Simulation summary

With PBEsol, we obtain for Co2Ni3Pt2 (R-3m) a c13 of 137.3 GPa, a c33 of 414.4 GPa, a c44 of 95.02 GPa, a highest spin magnetic moment among all atomic sites of 1.814 μ_B, a Poisson's ratio ν_H in the Hill approximation of 0.295 and a polycrystalline P-wave velocity of 5.438 km s⁻¹. Calculations on CGaNb2 (R-3m) with r2SCAN yield a c13 of 122.6 GPa, a c33 of 269.2 GPa, a c44 of 57.34 GPa, a Poisson's ratio ν_H in the Hill approximation of 0.307, a polycrystalline P-wave velocity of 6.073 km s⁻¹ and a S-wave velocity of the polycrystalline material of 3.207 km s⁻¹. With WC, we obtain for CsLiZnTe2 (I-4m2) a c13 of 14.15 GPa, a c33 of 32.73 GPa, a c44 of 15.23 GPa, a Poisson's ratio ν_H in the Hill approximation of 0.233, a polycrystalline P-wave velocity of 2.908 km s⁻¹ and a S-wave velocity of the polycrystalline material of 1.715 km s⁻¹. Calculations on Ag3FS3Te (R3m) with r2SCAN yield a c13 of 35.65 GPa, a c33 of 45.90 GPa, a c44 of 2.25 GPa, a Poisson's ratio ν_H in the Hill approximation of 0.448, a polycrystalline P-wave velocity of 3.080 km s⁻¹ and a S-wave velocity of the polycrystalline material of 0.946 km s⁻¹. Calculations on Ni2Cu2Zn (R-3m) with PBEsol yield a c13 of 104.5 GPa, a c33 of 304.4 GPa, a c44 of 53.61 GPa, a highest spin magnetic moment among all atomic sites of 0.395 μ_B, a Poisson's ratio ν_H in the Hill approximation of 0.334 and a polycrystalline P-wave velocity of 5.331 km s⁻¹. With r2SCAN, we obtain for MnFe4Co2Pd (I4/mmm) a c13 of 132.3 GPa, a c33 of 220.4 GPa, a c44 of 99.29 GPa, a highest spin magnetic moment among all atomic sites of 3.241 μ_B, an orbital moment m_orb of the most strongly magnetic element of 0.047 μ_B and a Poisson's ratio ν_H in the Hill approximation of 0.299. With PBEsol, we obtain for CsLiHgTe2 (I-4m2) a c13 of 13.07 GPa, a c33 of 28.81 GPa, a c44 of 11.34 GPa, a Poisson's ratio ν_H in the Hill approximation of 0.257, a polycrystalline P-wave velocity of 2.456 km s⁻¹ and a S-wave velocity of the polycrystalline material of 1.403 km s⁻¹. Calculations on VHg5Ag2 (I4/mmm) with PBEsol yield a c13 of 81.64 GPa, a c33 of 104.2 GPa, a c44 of 28.47 GPa, a highest spin magnetic moment among all atomic sites of 2.718 μ_B, a Poisson's ratio ν_H in the Hill approximation of 0.395 and a polycrystalline P-wave velocity of 2.900 km s⁻¹. Calculations on MnPt6Ta (P4/mmm) with rVV10 yield a c13 of 180.2 GPa, a c33 of 317.2 GPa, a c44 of 125.1 GPa, a highest spin magnetic moment among all atomic sites of 4.099 μ_B, an orbital moment m_orb of the most strongly magnetic element of 0.035 μ_B and a Poisson's ratio ν_H in the Hill approximation of 0.314. With PBEsol, we obtain for Mg2Lu2O5 (P63/mmc) a c13 of 65.57 GPa, a c33 of 215.2 GPa, a c44 of 50.81 GPa, a median optical excitation energy of 8.669 eV, a Poisson's ratio ν_H in the Hill approximation of 0.323 and a polycrystalline P-wave velocity of 5.584 km s⁻¹. With HSE06, we obtain for In3Os (P42/mnm) a c13 of 76.28 GPa, a c33 of 143.8 GPa, a c44 of 76.94 GPa, a Poisson's ratio ν_H in the Hill approximation of 0.253, a polycrystalline P-wave velocity of 4.422 km s⁻¹ and a S-wave velocity of the polycrystalline material of 2.544 km s⁻¹. With PBEsol, we obtain for WRuNi2 (I4/mmm) a c13 of 218.1 GPa, a c33 of 398.1 GPa, a c44 of 172.4 GPa, a Poisson's ratio ν_H in the Hill approximation of 0.313, a polycrystalline P-wave velocity of 5.824 km s⁻¹ and a S-wave velocity of the polycrystalline material of 3.038 km s⁻¹. Calculations on Fe7Co (I4/mmm) with r2SCAN yield a c13 of 157.6 GPa, a c33 of 235.4 GPa, a c44 of 106.6 GPa, a highest spin magnetic moment among all atomic sites of 2.813 μ_B, an orbital moment m_orb of the most strongly magnetic element of 0.040 μ_B and a Poisson's ratio ν_H in the Hill approximation of 0.320. With r2SCAN, we obtain for BeNa2P2Sn (P3m1) a c13 of 11.45 GPa, a c33 of 62.38 GPa, a c44 of 5.14 GPa and a Poisson's ratio ν_H in the Hill approximation of 0.297. Calculations on Al4AsGa2P5 (P3m1) with PBEsol yield a c13 of 43.00 GPa, a c33 of 166.2 GPa, a c44 of 40.81 GPa, a Poisson's ratio ν_H in the Hill approximation of 0.264, an estimated Vickers hardness (empirical correlation) of 7.056 GPa and a polycrystalline P-wave velocity of 6.769 km s⁻¹. Calculations on GeS3Tl (P-31m) with r2SCAN+D3(BJ) yield a c13 of 9.38 GPa, a c33 of 33.14 GPa, a c44 of 6.44 GPa and a Poisson's ratio ν_H in the Hill approximation of 0.292. With PBEsol, we obtain for Bi2LiO6Sc (R3) a c13 of 41.01 GPa, a c33 of 31.32 GPa, a c44 of 47.31 GPa, a Poisson's ratio ν_H in the Hill approximation of 0.233, a polycrystalline P-wave velocity of 3.835 km s⁻¹ and a S-wave velocity of the polycrystalline material of 2.262 km s⁻¹. Calculations on CuP2U (P4/nmm) with PBEsol yield a c13 of 112.0 GPa, a c33 of 159.2 GPa, a c44 of 75.34 GPa, a highest spin magnetic moment among all atomic sites of 1.644 μ_B, a Poisson's ratio ν_H in the Hill approximation of 0.296 and a polycrystalline P-wave velocity of 4.825 km s⁻¹. With PBEsol, we obtain for CrRu2Ni9 (P4/mmm) a c13 of 198.5 GPa, a c33 of 330.1 GPa, a c44 of 150.1 GPa, a highest spin magnetic moment among all atomic sites of 2.006 μ_B, a Poisson's ratio ν_H in the Hill approximation of 0.306 and a polycrystalline P-wave velocity of 6.287 km s⁻¹. With PBEsol, we obtain for FeP2SrV (I-4m2) a c13 of 60.40 GPa, a c33 of 94.47 GPa, a c44 of 43.07 GPa, a highest spin magnetic moment among all atomic sites of 1.351 μ_B, a Poisson's ratio ν_H in the Hill approximation of 0.318 and a polycrystalline P-wave velocity of 4.908 km s⁻¹. With r2SCAN, we obtain for FNiO3Sr2 (P4/nmm) a c13 of 73.33 GPa, a c33 of 178.5 GPa, a c44 of 46.95 GPa, a highest spin magnetic moment among all atomic sites of 0.880 μ_B, a Poisson's ratio ν_H in the Hill approximation of 0.285 and a polycrystalline P-wave velocity of 5.933 km s⁻¹. Calculations on HgS4Te2Zn5 (R3) with PBEsol yield a c13 of 38.33 GPa, a c33 of 121.4 GPa, a c44 of 21.47 GPa, a Poisson's ratio ν_H in the Hill approximation of 0.318, a polycrystalline P-wave velocity of 4.245 km s⁻¹ and a S-wave velocity of the polycrystalline material of 2.195 km s⁻¹. Calculations on H6LuRh (R-3m) with PBEsol yield a c13 of 52.46 GPa, a c33 of 142.8 GPa, a c44 of 39.00 GPa, a Poisson's ratio ν_H in the Hill approximation of 0.263, a polycrystalline P-wave velocity of 4.493 km s⁻¹ and a S-wave velocity of the polycrystalline material of 2.547 km s⁻¹. With r2SCAN, we obtain for Ag2MgSe4Zr (I-4) a c13 of 45.07 GPa, a c33 of 58.29 GPa, a c44 of 12.46 GPa, a Poisson's ratio ν_H in the Hill approximation of 0.407, a polycrystalline P-wave velocity of 3.562 km s⁻¹ and a S-wave velocity of the polycrystalline material of 1.413 km s⁻¹.